{"formula": "NiScP", "sg": "Pnma, orthorhombic", "xc": "PET-OMat-S (machine-learned potential)", "volume [Å³ per atom]": 14.0}
{"formula": "NiCoFe2", "sg": "Cmcm, orthorhombic", "xc": "PET-OMat-S (machine-learned potential)", "lowest optical phonon at the zone centre (negative if imaginary) [cm⁻¹]": 94.72}
{"formula": "CdSn5O6", "sg": "Cm, monoclinic", "xc": "PBEsol", "volume [Å³ per atom]": 16.7}
{"formula": "TiNbO4", "sg": "Pca21", "case": "-3.6% biaxial strain in the (100) plane, other dimensions held", "xc": "PBEsol", "net moment [μB per atom]": 0.00}
{"formula": "Mn2ZrTiO6", "sg": "R3", "case": "+2.4% biaxial strain in the (0001) plane", "xc": "PBEsol", "remark": "not the ground state", "net moment [μB per atom]": 1.00}
{"formula": "AlLuLa2O6", "sg": "P-6m2, hexagonal", "xc": "PBE", "hole mass (harmonic mean over directions) [m_e]": 2.241}
{"formula": "GaS", "sg": "R-3m, rhombohedral", "xc": "PBE+D3(BJ)", "energy relative to the P63/mmc structure [meV/atom]": 5.19}
{"formula": "In2AlAs2Bi", "sg": "P3m1, trigonal", "case": "3 GPa", "xc": "LDA", "volume [Å³ per atom]": 27.2}
{"formula": "PbI2", "case": "nanosheet, in-plane strain: +1%, biaxial", "xc": "PBEsol", "electron affinity [eV]": 3.96}
{"formula": "Si7C9", "sg": "Pmm2", "case": "at 1 GPa", "xc": "r2SCAN+rVV10", "density of states within about 0.4 eV of the Fermi level [states/eV per atom]": 0.050}
{"formula": "MoAlC", "sg": "P31m, trigonal", "xc": "PBEsol", "density [g/cm³]": 6.313, "mean distance to the nearest neighbour [Å]": 2.065, "lattice constant a [Å]": 5.165, "lattice constant c [Å]": 4.608, "mean distance from the Al site to its 3 nearest neighbours [Å]": 2.061}
{"formula": "PdCoPAs", "sg": "Pmm2, orthorhombic", "xc": "MACE-MPA-0 (machine-learned potential)", "remark": "doubtful: it relaxed to a cell whose proportions differ from the given one's by over 8%", "energy of formation [eV per atom]": -0.27}